DFT results

compound & space group & system & method & remark & result \\
\hline
one Se atom on free-standing pristine monolayer 1H-WSe2 & - & - & HSE06-D3(BJ) on r2SCAN+rVV10 geometries & r2SCAN+rVV10 missed the one such barrier measured; bonds of the sheet break open; new bonds form within the sheet; the atom probably desorbs more easily than it passes; the top is a crossing of two spin states, not a saddle; changing places with one of the sheet's atoms may be far easier; partly strain, at r2SCAN+rVV10's lattice constant & barrier to pass through the sheet from where it lands 5.07 eV \\
the reaction SiHCl3* → SiHCl2* + Cl* on Co/Si-terminated CoSi(100) precovered with 8.5 Cl per nm² & - & 1.17 nm² cell & rev-vdW-DF2 & not checked against measurements; the surface itself rearranges; the layer rearranges into a higher form than its reference, and a lower one may exist & reaction energy (each species adsorbed separately) 2.04 eV \\
beta-Si3N4 & P63/m & C on Si's site next to Ge on Si's site, charge -1, spin 1/2, about C1 symmetry, nucleus: Si with 4 N at 1.72 to 1.75 Å, 2.75 Å from the atom with the most spin & DD-PBE0 on HSE06 geometries & - & net spin on the atom (in its Voronoi cell) 0.012 electrons \\
V$_{2}$AlC & P6$_{3}$/mmc, #194 & Mₙ₊₁AXₙ structure, (10$\bar{1}$0) plane sheared along [$\bar{1}$2$\bar{1}$0], remaining stresses relaxed to zero & r²SCAN & this method missed its lab check & ideal shear strength (first peak of the true stress) 24.6 GPa; ratio of the ideal strength to the shear modulus 0.185 \\
threefold-coordinated Si with two O and one Si neighbours and an unpaired dangling bond, near the SiO$_{2}$/Si(111) interface & - & 1.4 Å into the amorphous SiO2 from interface 1, total charge 0, reaction: Si-H + H′2 → Si-H′ + HH′ & r2SCAN+rVV10 + transition-state theory with a kT/h prefactor & one path at one site in one model; the same calculation in HSE06 missed its lab check & log10 of the zero-point-corrected forward rate per second (at 125 °C) -12.3; log10 of the zero-point-corrected forward rate per second (at 400 °C) -1.8; log10 of the zero-point-corrected reverse rate per second (at 125 °C) -12.3; log10 of the zero-point-corrected reverse rate per second (at 400 °C) -1.8 \\
4H-SiC & - & titanium at an interstitial site, 4H, Q = +2, 2 unpaired e⁻, carrier–phonon scattering omitted, 1e20 cm⁻³ defects, trace/3 & HSE06 (partly with r2SCAN force constants) + T-matrix and Boltzmann transport & the same calculation in r2SCAN missed its lab check on dopants that give free carriers; the defect's scattering is probably a little low; leaves out scattering by the defect's spin or reorientation; from a small supercell, whose images affect the defect strongly & lattice thermal conductivity at 200 K 399 W/(m K); lattice thermal conductivity at 400 K 167 W/(m K); lattice thermal conductivity at 600 K 112 W/(m K) \\
amorphous Ga-Zn-O with Ga:Zn = 1:5 & - & O atom (bonded to 3 Zn at 1.92 to 1.98 Å), pristine structure from quench run 7 & HSE06 on r2SCAN geometries & such values missed their lab check; a learned potential made the glass & quadrupole coupling C_Q of ¹⁷O 3.73 MHz \\
Si(100)-p(2×2) (clean, buckled dimers) & - & C atom (bonded to 3 H and N; one of 4 alike) of intact adsorbed Zr(NEtMe)4, surface coverage 0.42 nm⁻² & PBEsol ΔSCF on r2SCAN+rVV10 geometries & not checked against measurements; partly dissociated, with a bond stretched by over 18% & core-level C 1s binding-energy shift (relative to C bonded to 3 H and N in gaseous Zr(NEtMe)4, a mean over 4 such atoms) 0.08 eV \\
Sn substituting for Cu at the Σ5 (310)[001] symmetric tilt grain boundary in θ-CuAl2 & - & one solute atom per 0.91 nm² & RPBE & not checked against measurements & segregation energy from a substitutional site in bulk CuAl2 (negative if bound) (most stable site) -0.25 eV \\
breaking of the V-O bond in a cluster model of V$_{2}$O$_{5}$, VO(OH)$_{2}$-OVO(OH)$_{2}$, on reaction with HF in the aqueous phase & - & microsolvated by 3 extra waters, 1 mol/L etchant, metal binds the entering ligand first & r2SCAN-D4/SMD//B3LYP-D4 & this method missed its lab check; the metal has fewer neighbors than in many solids, so may react far more easily than its film; the metal may hold too few waters; ωB97M-V's barriers on metals are below measured ones; forms with a further bridge, which can be much lower, were left out & Gibbs energy barrier at 25 °C (largest rise from the reactants or any minimum reached first) 52.6 kJ/mol; log10 of the Eyring rate per bond in s⁻¹ (25 °C, 1 mol/L of etchant) 3.6 \\
B at the Cu(111)/TaN(0001) coincidence interface with N-terminated WC-type TaN & - & solute replacing the most compressed Cu atom, one per 0.66 nm², 4:3 surface-cell coincidence, 30° rotation, strain on TaN -0.6% and -0.6% & r²SCAN & not checked against measurements; an idealized interface, with no sites tried inside the TaN & segregation energy from an interstitial site in bulk Cu (negative if bound) -1.49 eV \\
GaSb & F$\bar{4}$3m, #216 & substitutional Be on the Ga site at the Ga-core 30° Shockley partial, Burgers vector 1/6⟨112⟩, line along ⟨110⟩, glide plane (111), core structure: glide set, with its core atoms paired along the line, one defect per 17.3 Å of line & r²SCAN & this method missed its lab check in Si; only the best place tried, as it's hardly bound or is repelled; includes the potential of a charged line, which depends on the cell & binding energy to the dislocation (positive if they attract, charge -1) -0.08 eV \\
Sn solute at the Ru(0001)∥bcc-Ta(110) CSL interface & - & Γ = 1/0.76 atoms/nm², 6:5 interface supercell, twisted by 19.5°, Ta lattice strained 0.2% and -1.8% & RPBE & the same calculation in r2SCAN missed its lab check; an idealized interface, with no sites tried inside the Ta; the conductor would break within itself first & Rice-Wang change in the work of separation per solute atom (negative if embrittling) (solute on the Ta fracture surface) -1.26 eV \\
V_O defect in the interface region of Si$_{4}$O$_{5}$N$_{2}$ on Si(001) & - & 4.7 Å into the amorphous Si4O5N2 from interface 1, total charge 0, reaction: among the atoms of Si-Si + HF, a step that breaks F-H and forms Si-H and Si-F & HSE & one path at one site in one model; the start is hardly a minimum; the reactants have a lower arrangement; not checked against measurements & energy of the initial state relative to the neutral site alone and HF in the gas 0.43 eV \\
CHCN(ads) → CH(ads) + CN(ads) on NiAl(100) with Al termination & - & - & rev-vdW-DF2 & this method missed its lab check & activation barrier from the adsorbed reactant 1.80 eV \\
hydroxylated α-Al$_{2}$O$_{3}$(0001) termination with 15.3 μ-OH/nm² & - & Si atom (in C4H10O2Si; bonded to 2 O, and to 2 O of the surface) of the adsorbed product of the step O-H* + O-Si(OEt)3* → (O)2Si(OEt)2* + EtOH (earlier: Si(OEt)4 binds at O-H and loses OEt as EtOH), surface coverage 0.73 nm⁻² & r2SCAN on r2SCAN+rVV10 geometries & the product may have lower forms & Bader charge of Si (ground state) 3.20 e; Bader charge of Si (with the core hole, counting its charge) 3.41 e; adsorbate's gain of Bader electrons with the core hole (which overstates the charge transfer) 0.43 \\
hydroxylated monoclinic ZrO$_{2}$($\bar{1}$11) surface (4.5 bridging OH/nm²) & - & Si atom (bonded to H and 3 C) of intact adsorbed SiHMe3, surface coverage 0.75 nm⁻² & PBEsol ΔSCF on r2SCAN+rVV10 geometries & not checked against measurements & core-level Si 2p3/2 binding-energy shift (relative to Si bonded to H and 3 C in gaseous SiHMe3) -0.58 eV \\
elementary step Rh(hfac)(CO)$_{2}$* → Rh(hfac)(CO)* + CO* on O-precovered Rh(211) (5.6 O/nm²) & - & 1.78 nm² cell, hfac: hexafluoroacetylacetonate & rev-vdW-DF2 & this method missed its lab check on clean surfaces' barriers & activation barrier from the adsorbed reactant 0.21 eV; energy of the transition state relative to the gas-phase reactant -1.92 eV \\
aqueous cleavage of the Ge-Ge bond of GeH-Ge at a corner of a ten-atom cage cut from germanium and capped with H, as on a (111) face (a cluster model of germanium) by F⁻ & - & adduct-free direct pathway, 1 M etchant, 3 added explicit waters & PBE0-D3(BJ)/SMD//B3LYP-D4 & this method missed its lab check; no saddle was found, so a constrained structure stands in for it & Gibbs energy of the first transition state relative to the separated reactants (Ge-F forms and Ge-Ge breaks, 25 °C) 157.0 kJ/mol \\
amorphous oxide with a metal composition of In:Ga:Zn = 1:1:4 & - & metal with a share of the trapped electrons at an O vacancy holding one H (charge -1; with two electrons trapped on metals) & HSE06 ΔSCF on r2SCAN geometries & not checked against measurements; a learned potential made the glass; some sites may ionize in a larger cell; some sites include a lasting rearrangement of the glass; most sites are probably less stable than at charge +1 & scatter (1σ) of the core-level Ga 2p binding-energy shift (over 7 sites where that is Ga) 0.51 eV \\
near-interface V_O, amorphous HfO$_{2}$ on 1L WS$_{2}$ & - & within a-HfO$_{2}$, 3.0 Å beyond interface 2, first shell of 4 Hf & HSE06+D3(BJ) & one site in one model; shallow levels aren't counted; a nearby site is lower; a lower state of another sort isn't counted; a lower structure may be missing & stable charge across the gap of monolayer WS2 2 e \\
interstitial H near the interface of SiO2 on the polar faces of 4H-SiC (model 3) & - & 2.4 Å into the amorphous SiO2 from interface 2, the C face, (000-1), of 4H-SiC against SiO2, bonded to 1 O at charge +1, bonded to 1 O at charge -1 & TASK & one site in one model; includes a wider rearrangement of the stack; its rebonding leaves an atom further out short of a bond; involves a charge that breaks a bond of the interface's own; the H stays a proton, with its electrons on the stack's own atoms; its depth differs with its charge; the same calculation in HSE06 missed its lab check & effective correlation energy U (charge 0) 1.95 eV \\
layered hexagonal Al$_{0.75}$Sc$_{0.25}$N, held flat, with Si substituted on 6.25% of cation sites and 2.08% of cation sites left vacant for charge compensation & - & in-plane lattice fixed to that of wurtzite (0001) at -2% biaxial strain, one Al$_{32}$Sc$_{12}$Si$_{3}$N$_{48}$ special quasirandom structure & LDA & not checked against measurements & energy relative to the wurtzite film 379.8 meV per formula unit \\
inward transport of atomic silicon at the Al$_{3}$Ti (110) facet terminated by aluminum & - & starting at the energetically preferred surface site and ending at the preferred site in the first 2.15 Å below the surface, 1.4 Si atoms/nm² & rev-vdW-DF2 & not checked against measurements; metastable, as a structure with a displaced host atom lies lower; a lower minimum on the outer side makes the barrier from there higher; the saddle leads to a state with a displaced host atom & overall barrier (without zero-point energy) 1.57 eV; zero-point correction to the barrier 0 eV; rate prefactor (300 °C) 1.7e+12 s⁻¹ \\